Calculations on wurtzite beryllium telluride (P63mc, hexagonal) with RPA@r²SCAN yield a relative energy vs. the sphalerite-type polymorph of 4.01 meV/atom.